Calculated properties

NaBaZrNbO6 (space group F-43m) by SevenNet-0 (machine-learned potential) (remark: without LO-TO splitting) -> highest zone-center phonon 823 cm-1
Y3ScCu4 (space group Im-3m), +0.5% (111) biaxial strain by r²SCAN -> volume 19.9 Å³/atom
zincblende ZnS (space group F-43m), under uniaxial strain of +1.6% in the [001] direction, other dimensions fixed by SCAN -> hole mass (harmonic mean over directions) 0.390 m_e [measured: unstrained ZnS (zincblende, F-43m): hole mass 0.59 m_e (300 K)]
TaCu (space group R-3m) by MACE-MPA-0 (machine-learned potential) -> elastic constant C44 43.89 GPa, Poisson's ratio (Hill average) 0.388, longitudinal speed of sound in a polycrystal 3.743 km/s, transverse speed of sound in a polycrystal 1.601 km/s, elastic Debye temperature 217.2 K